First-principles data

compound & system & method & remark & electric quadrupole coupling constant C_Q of the O-17 nucleus [MHz] \\
\hline
InGaZnO₄ (amorphous) & O atom (bonded to 2 Ga and 1 Zn; 3.35 Å from the defect) at an O vacancy holding one H (charge -1; as H on metal; the missing O was bonded to 1 In, 1 Ga and 2 Zn; nearest metals Ga at 2.0 Å, In at 2.1 Å, Zn at 2.3 Å, Zn at 2.4 Å and In at 3.6 Å) & HSE06 on r2SCAN geometries & such values missed their lab check; a learned potential made the glass; it may ionize in a larger cell; metals trap two of the electrons, and in HSE06 such forms are almost never as stable as charge +1 & 4.69 \\